First-principles data

## gaseous PCl2(NHMe)⁺, doublet, cation of: dichloro(methylamino)phosphine
ωB97X-D3(BJ) results
center-to-ligand P-Cl separation: 1.966 Å
r(P-N): 1.624 Å
Cl–P–Cl angle: 111 deg
smallest angle between P–Cl and P–N bonds at the same P atom: 107 deg
largest chlorine–phosphorus–nitrogen bond angle: 109 deg

## gaseous PCl2(OSiMe3), name: dichloro(trimethylsiloxy)phosphine
ωB97X-D3(BJ) results
center-to-ligand P-Cl separation: 2.074 Å
r(P-O): 1.574 Å
Cl–P–Cl angle: 98 deg
angle Cl-P-O: 102 deg

## gaseous PCl2(SH)⁺, doublet, cation of: dichloro(sulfanyl)phosphine
ωB97X-D3(BJ) results
center-to-ligand P-Cl separation: 1.957 Å
r(P-S): 2.027 Å
Cl–P–Cl angle: 111 deg
smallest angle between P–Cl and P–S bonds at the same P atom: 107 deg
largest chlorine–phosphorus–sulfur bond angle: 114 deg